## pristine Ru(0001) slab, band of the symmetric stretch of H bonded to Ru and Si (mixed with the antisymmetric stretch of H bonded to Ru and Si; 2 modes per cell) at the reacting site before the step Cl* + SiH3* → SiH3Cl (earlier: SiH3Cl dissociates at its bond to Cl), computational cell 1.0 nm² in area
rev-vdW-DF2 results
remark: such values missed their lab check in r2SCAN+rVV10
harmonic vibrational frequency (intensity-weighted average): 1724 cm^-1

## hydroxylated monoclinic HfO2(001), with 7.6 bridging OH per nm², band of the bend of OH bonded to two Hf (the 3rd highest in wavenumber of 5 such; one mode per cell) at the reacting site after the step O-H* + (O)2HfCl2* → (O)3HfCl* + HCl (earlier: HfCl4 binds at O-H and loses Cl as HCl, then the grafted group loses Cl as HCl to another O-H; one surface proton had also moved), 1.1 nm² cell
r2SCAN+rVV10 results
remark: such values missed their lab check in r2SCAN+rVV10; the product may have lower forms
harmonic frequency: 972 cm^-1
harmonic frequency of the deuterated isotopologue (D replacing H): 715 cm^-1

## zinc-blende GaSb, H_i-H_i pair, charge 0, C1 but nearly Cs symmetry, local vibrational mode: the 3rd highest of 4, mainly a rattling of the whole H2 molecule
r2SCAN results
harmonic vibrational frequency: 599 cm^-1
vibrational wavenumber in the harmonic approximation using a cell with 64 sites and a single k point: 614 cm^-1
harmonic wavenumber with deuterium substituted for both of the defect's hydrogen atoms: 426 cm^-1

## a-SiO2 terminated by OH at an areal density of 4.1 nm⁻², band of the C-C stretch of CH3 bonded to C (mixed with the N-C stretch of CH2 bonded to C and N; the lower in wavenumber of 2 such; one mode per cell) at the reacting site before the step O-H* + (O)2Hf(NEtMe)2* → (O)3Hf(NEtMe)* + HNEtMe (earlier: Hf(NEtMe)4 binds at O-H and loses NEtMe as HNEtMe, then the grafted group loses NEtMe as HNEtMe to another O-H), computational cell 1.5 nm² in area
rev-vdW-DF2 results
remark: such values missed their lab check in r2SCAN+rVV10; one small patch, and a learned potential made the glass
harmonic frequency: 874 cm^-1

## β-Si3N4(10-10) surface terminated with 4.5 NH2 and 4.5 NH per nm², band of the antisymmetric N-H stretch of hydrogen-bonded NH2 bonded to Si (one mode per cell) at the reacting site after the step N-H* + HfCl4 → N-HfCl3* + HCl, computational cell 1.3 nm² in area
PBEsol results
remark: such values missed their lab check in r2SCAN+rVV10; the product may have lower forms
harmonic frequency: 3435 cm^-1

## pristine Co(0001) slab, band of the C-H stretch of CH bonded to two C (2 modes per cell) at the reacting site after the step aniline → NHPh* + H* (aniline dissociates at a bond to H), computational cell 0.8 nm² in area
PBEsol results
remark: such values missed their lab check in r2SCAN+rVV10; the product may have lower forms
harmonic vibrational frequency (intensity-weighted average): 2941 cm^-1

## bixbyite In2O3 [Ia-3, no. 206], N_O-Ti_In pair, charge 0, C1 symmetry, local vibrational mode: the highest of 3, mainly a stretch of Ti-N
PBEsol at r2SCAN's lattice results
remark: its lab check passed, but had no case like this; the structure may be metastable in r2SCAN
harmonic vibrational frequency: 741 cm^-1

## a-InGaZnO4 terminated by OH at an areal density of 6.9 nm⁻², band of the Zn-O stretch of O bonded to Ga, In and Zn (mixed with the In-O stretch of O bonded to Ga, In and Zn; skeletal bend at Ga bonded to five O; one mode per cell) at the reacting site before the step O-H* + O-ZnEt* → (O)2Zn* + C2H6 (earlier: ZnEt2 binds at O-H and loses Et as C2H6), computational cell 1.2 nm² in area
rev-vdW-DF2 results
remark: such values missed their lab check in r2SCAN+rVV10; one small patch, and a learned potential made the glass
harmonic frequency: 673 cm^-1

## ZB ZnS(110) at a coverage of 1 H2S per top-layer Zn (2/3 as H2S*, 1/3 as SH* + H*), loss peak (mostly the scissor of SH2 bonded to Zn) in the infrared difference spectrum (after less before, reacting groups only, field normal to the surface, 20 cm-1 line width) of the step S-H* + HfCl4 → S-HfCl3* + HCl, computational cell 1.2 nm² in area
r2SCAN+rVV10 results
remark: the product may have lower forms
harmonic frequency: 1161 cm^-1

## zinc-blende SiGe [F-43m], B on Ge's site next to P on Ge's site, an ordered alloy, charge 0, Cs symmetry, local vibrational mode: the highest of 10
PBEsol at r2SCAN's lattice results
vibrational wavenumber in the harmonic approximation using a cell with 64 sites and a single k point: 621 cm^-1

## otherwise H-covered Si(110), band of the bend of SiH bonded to Ge and two Si (2 modes per cell) beside the reacting site before the step B2H6(g) → BH3* + BH3(g) (at two bonded surface atoms (bare Ge and bare Ge)), 1.3 nm² cell
rev-vdW-DF2 results
harmonic vibrational frequency (intensity-weighted average): 595 cm^-1

## 4H-SiC [P63mc], B on Si's site next to interstitial O, 4H polytype, charge 0, C1 but nearly Cs symmetry, local vibrational mode: the highest of 3, shared by the defect's O and B
r2SCAN results
harmonic vibrational frequency: 1226 cm^-1
ω_harm (defect B: ¹¹B → ¹⁰B): 1258 cm^-1
harmonic vibrational frequency with ¹⁸O substituted for ¹⁶O at the defect O atom: 1198 cm^-1
wavenumber ν̃ in the harmonic approximation (C-13 rather than C-12 at a site 1.45 Å away from the defect's O): 1224 cm^-1

## Ir(111) with a (2×2) O adlayer at quarter-monolayer coverage in fcc hollows, band of the symmetric C-H stretch of CH3 bonded to C (one mode per cell) at the reacting site after the step Ru(EtCp)2 → C14H17Ru* + H* (Ru(EtCp)2 dissociates at a C-H bond of an ethyl's CH3), computational cell 1.0 nm² in area
r2SCAN+rVV10 results
remark: such values missed their lab check in r2SCAN+rVV10; the product may have lower forms
harmonic frequency: 3013 cm^-1
band position with Morse anharmonic correction: 2883 cm^-1
harmonic frequency of the deuterated isotopologue (D replacing H): 2165 cm^-1

## bare Mo(110), band of the twist of CH2 bonded to C and three Mo (mixed with the antisymmetric deformation of CH3 bonded to C; rock of CH3 bonded to C; one mode per cell) at the reacting site before the step Et* → CH2=CH2* + H* (earlier: Et is adsorbed alone), 1.1 nm² cell
PBEsol results
remark: such values missed their lab check in r2SCAN+rVV10
harmonic frequency: 1114 cm^-1

## bare AlN(10-10) surface with no adsorbates, band of the antisymmetric N-C stretch of CH3 bonded to N (mixed with the rock of CH3 bonded to N; the 2nd highest in wavenumber of 3 such; one mode per cell) at the reacting site after the step Hf(NMe2)4 → Hf(NMe2)3* + NMe2*, computational cell 0.9 nm² in area
HSE06-D3(BJ) results
remark: the product may have lower forms
harmonic frequency: 1166 cm^-1

## hydroxylated m-ZrO2(001) with 7.5 bridging OH/nm², band of the O-H stretch of OH bonded to two Zr (4 modes per cell) at the reacting site before the step O-H* + HfCl4 → O-HfCl3* + HCl, computational cell 1.1 nm² in area
PBEsol results
remark: such values missed their lab check in r2SCAN+rVV10
harmonic vibrational frequency (intensity-weighted average): 3700 cm^-1

## pristine W(110) slab, band of the Hf-Cl stretch of Cl bonded to Hf and W (one mode per cell) at the reacting site after the step HfCl4 → HfCl3* + Cl*, computational cell 1.1 nm² in area
rev-vdW-DF2 results
remark: such values missed their lab check in r2SCAN+rVV10; the product may have lower forms
harmonic frequency: 293 cm^-1

## ordered Hf0.5Zr0.5O2 [Pc, no. 7], C_O-Si_Hf pair, polar orthorhombic phase, Hf and Zr in alternate (001) planes, charge +2, at a 4-fold site of O, C1 symmetry, local vibrational mode: the highest of 3
r2SCAN results
remark: its lab check passed, but had no case like this
harmonic vibrational frequency: 997 cm^-1
harmonic vibrational wavenumber after ¹²C → ¹³C isotopic substitution of the defect's C: 970 cm^-1
harmonic LVM frequency ω with ³⁰Si instead of ²⁸Si as the defect Si atom: 994 cm^-1
harmonic wavenumber after ¹⁶O → ¹⁸O isotopic substitution of one oxygen atom 1.44 Å from the defect's carbon: 989 cm^-1

## hexagonal La2O3 [P-3m1], Ge on La's site next to interstitial O, charge -1, C1 but nearly Cs symmetry, local vibrational mode: the highest of 5, mainly a stretch of Ge-O
PBEsol at r2SCAN's lattice results
remark: its lab check passed, but had no case like this; the structure may be metastable in r2SCAN; the structure changed as it relaxed
harmonic vibrational frequency: 741 cm^-1

## hexagonal GeO2, Si_Ge, charge 0, C2 symmetry, local vibrational mode: the highest of 10
RPBE at r2SCAN's lattice results
remark: its lab check passed, but had no case like this; may lie within the host's longitudinal optical band
harmonic vibrational frequency: 978 cm^-1

## bare TiN(100), band of the symmetric Si-C stretch of CH3 bonded to Si (one mode per cell) at the reacting site after the step SiMe3Cl → SiMe3* + Cl*, 1.2 nm² cell
PBEsol results
remark: such values missed their lab check in r2SCAN+rVV10; the product may have lower forms
harmonic frequency: 597 cm^-1

## otherwise H-passivated (110) surface of Ge, band of the Ge-H stretch of GeH bonded to three Ge (one mode per cell) beside the reacting site before the step AsH3(g) → AsH2* + H* (at two bonded surface atoms (bare Ge and bare Ge)), computational cell 1.4 nm² in area
rev-vdW-DF2 results
harmonic frequency: 1924 cm^-1

## wurtzite GaN, Cd_Ga-Be_i pair, charge +1, C1 but nearly Cs symmetry, local vibrational mode: the 5th highest of 7, mostly of atoms other than the defect's Be, in a phonon gap
r2SCAN results
remark: its lab check passed, but had no case like this
harmonic vibrational frequency: 493 cm^-1

## hydroxylated α-Al2O3(0001), with 15.3 bridging OH per nm², band of the O-H stretch of hydrogen-bonded OH bonded to two Al (the lower in wavenumber of 2 such; one mode per cell) at the reacting site after the step O-H* + MoOCl4 → O-MoOCl3* + HCl, 1.4 nm² cell
rev-vdW-DF2 results
remark: such values missed their lab check in r2SCAN+rVV10; the product may have lower forms
harmonic frequency: 3440 cm^-1